compound; case; theory; remark; log10 of the uptake rate ratio of Cu(111) to SiOCH at 150 °C; log10 of the uptake rate ratio of Cu(111) to SiOCH at 250 °C; log10 of the uptake rate ratio of Cu(111) to SiOCH at 350 °C
bare Cu(111) versus methylated amorphous SiO₂ (SiOCH model) with 2.8 Si-CH₃ per nm² and 1.4 OH per nm²; "initial uptake of RuO4 after the inhibitor 1,3-dimethylimidazol-2-ylidene (100 Pa; a layer with a one-molecule gap in each cell wherever it stays), precursor supplied at 10 Pa"; transition-state theory on r²SCAN+rVV10 (no better than guessing on published processes); "this method missed its lab check on sticking probabilities; first steps on ideal surfaces, not a film's selectivity; one patch of a glass that a learned potential made; the slab may have a lower form; this approach missed its lab check on selectivity; uptake on Cu(111) may be too high; uptake on SiOCH may be too low"; 13.2; 11.5; 10.2